DFT results

Crystal; Space group; Case; Theory; Remark; Result; expt.
NbS4; C2/c; N replacing S, 8f lattice site located at 0.23, 0.31, 0.76; HSE06; -; "transition level above valence band (+1/0) 0.23 eV; transition level below conduction band (+1/0) 1.38 eV; transition level above valence band (0/-1) 0.99 eV; transition level below conduction band (0/-1) 0.62 eV"; -
Ge2N6Sr5(001) slab; C2/c; outermost layer Sr, subsurface N; r2SCAN; -; outer atoms move out from slab middle (Sr) -0.24 Å; -
orthorhombic-I hafnium(IV) oxide; Pbca; C replacing O, 8c position, (x, y, z) = (0.13, 0.71, 0.37); HSE06; -; "transition level above valence band (+4/+3) 2.33 eV; transition level below conduction band (+4/+3) 3.64 eV; transition level above valence band (+3/+2) 2.94 eV; transition level below conduction band (+3/+2) 3.03 eV; transition level above valence band (+2/+1) 3.04 eV; transition level below conduction band (+2/+1) 2.93 eV"; -
4H-SiC; P63mc; interstitial N next to interstitial N; HSE06; the host may rearrange around N_i–N_i(+2); "transition level above valence band (+2/0) 1.64 eV; transition level below conduction band (+2/0) 1.50 eV"; -
AuCu3-type ScIn3; Pm-3m; (100) surface, ending in 2 In over ScIn and, on the other side, ending in ScIn over 2 In; r2SCAN; -; "mean surface energy 0.79 J/m²; mean tensile surface stress averaged over directions 2.2 N/m"; -
Au3S3Sb; R3c; interstitial H; HSE06; -; "transition level above valence band (+1/0) 1.47 eV; transition level below conduction band (+1/0) 0.53 eV; transition level above valence band (0/-1) 1.75 eV; transition level below conduction band (0/-1) 0.26 eV"; -
SrCd2Sb2; P-3m1; (10-11) surface, ending in Cd over Sb; r²SCAN+rVV10; -; surface energy 0.47 J/m²; -
BiCuS2; Pnma; -; r²SCAN+rVV10; -; calculated band gap 0.72 eV; band gap = 1.65 eV